1. Ir-Sn compound IrSn [P3̄m1], ruthenium on the iridium site, 1 in 18: GAM DOS near EF (about ±0.4 eV) 0.441 states/eV per atom
2. ordered CoGa₀.₂₅Al₀.₇₅ [Pmmm], neutral cobalt vacancy (next to 4 Al and 4 Ga), 32-atom cell: r²SCAN DOS near EF (about ±0.4 eV) 0.376 states/eV per atom
3. tin platinum selenide (SnPt₄Se₁₀) [P3̄m1], bismuth on the tin site, 1 in 4: HSEsol DOS near EF (about ±0.4 eV) 0.105 states/eV per atom
4. titanium chromium nitride (Ti₂CrN₃) [P3̄m1]: optPBE-vdW DOS near EF (about ±0.4 eV) 0.413 states/eV per atom, spin polarization around the Fermi energy -7.85 %, largest local magnetic moment (spin contribution) 2.299 μB
5. permingeatite (Cu₃SbSe₄), titanium on the antimony site, 1 in 4: PBEsol DOS near EF (about ±0.4 eV) 0.427 states/eV per atom
6. ordered Zr₀.₅Ti₀.₅Se₁.₅Te₀.₅ [P3m1]: rVV10 (remark: doubtful) DOS near EF (about ±0.4 eV) 0.328 states/eV per atom
7. In₃AlN₃As [P3m1]: HSE06 DOS near EF (about ±0.4 eV) 0.052 states/eV per atom
8. Ag7Cu [Cmmm], neutral Ag vacancy (next to 12 Ag), 32-atom cell: HSE12s (remark: doubtful) DOS near EF (about ±0.4 eV) 0.220 states/eV per atom
9. Mg-Ga-Sn compound Mg₄GaSn₃ [P4/mmm]: r²SCAN (remark: doubtful) DOS near EF (about ±0.4 eV) 0.413 states/eV per atom
10. Ba-Sr-Ca-Zn compound BaSr₃CaZn [I4/mmm]: PBEsol DOS near EF (about ±0.4 eV) 1.149 states/eV per atom, VRH shear modulus G 10.01 GPa, aggregate Young's modulus Y (VRH) 24.78 GPa, highest Gamma-point phonon wavenumber of the calculated cell 135.5 cm^-1, formation energy referenced to the P4/mmm phases of Ba₄CaZn and Sr₄CaZn -8.812 meV per atom, Poisson's ratio νH in the Hill approximation 0.238
11. Zr₇C₃N₄ [C2/m], phosphorus on the nitrogen site (site 1 of 2), 1 in 12: HSE06 DOS near EF (about ±0.4 eV) 0.217 states/eV per atom
12. ordered Ta₀.₅Nb₀.₅MoS₄ [Pmm2]: r2SCAN+D3(BJ) DOS near EF (about ±0.4 eV) 0.333 states/eV per atom
13. scandium manganese germanide (ScMnGe) [P4/nmm], rhenium on the manganese site, 1 in 8: HSE12 DOS near EF (about ±0.4 eV) 0.360 states/eV per atom, spin polarization around the Fermi energy -7.53 %, net spin magnetic moment per cell 25.02 μB, largest local magnetic moment (spin contribution) 3.937 μB
14. Pt2B [P63/mmc], Ta substituting for Pt, 1 in 16: r2SCAN+SOC DOS near EF (about ±0.4 eV) 0.467 states/eV per atom
15. Ru-Ir-Ni compound Ru₄IrNi₂ [P3m1]: HSE06 DOS near EF (about ±0.4 eV) 0.692 states/eV per atom
16. ordered Zr₀.₁₂₅Ti₀.₈₇₅N [Cmmm]: HSE06 DOS near EF (about ±0.4 eV) 0.333 states/eV per atom